DFT results

grain-boundary Si in fcc Cu (Σ13 symmetric tilt, plane (320), axis [001]), areal solute density 1.45 atoms/nm² / DFT-PBEsol (remark: the same calculation in r2SCAN missed its lab check) / strongest-binding-site segregation energy, relative to the most stable site in bulk Cu (negative if bound) -0.31 eV